DFT results

trigonal intermetallic Ni2InSn2 (space group P3m1); PBEsol; mean density of states in a window of roughly ±0.2 eV centred on E_F: 0.523 states/eV per atom
trigonal HfZrS3Te (space group P3m1); r2SCAN; mean density of states in a window of roughly ±0.2 eV centred on E_F: 0.239 states/eV per atom
A15 V3Au; AM05; mean density of states in a window of roughly ±0.2 eV centred on E_F: 1.788 states/eV per atom
trigonal intermetallic La2Cu6Al (space group P-3m1); LDA; mean density of states in a window of roughly ±0.2 eV centred on E_F: 0.549 states/eV per atom